DFT results

r²SCAN + SOC gives Cu2Ca4BaN4 (space group P4/ncc) a valence-band spin-splitting energy of 0.00 meV, a VB spin-splitting coefficient α of 0.00 eV Å, a conduction-electron spin splitting of 0.00 meV and a linear spin-splitting coefficient of the conduction band of 0.00 eV Å. r²SCAN + SOC predicts that C18H17FO2S (space group P-1) has a valence-band spin-splitting energy of 0.00 meV, a VB spin-splitting coefficient α of 0.00 eV Å, a conduction-electron spin splitting of 0.00 meV and a linear spin-splitting coefficient of the conduction band of 0.00 eV Å.